Computed values

We ran r²SCAN+rVV10 with HSE06 band edges on the Ta(110)–Mg-terminated KMgF₃(001) (cubic perovskite type) interface and found that its electron barrier is 3.37 eV.

When the NiS(101̄1)/BaS₃(001) interface is calculated with r²SCAN+rVV10, the shortest distance across is 2.17 Å and the interface dipole is 0.06 eV.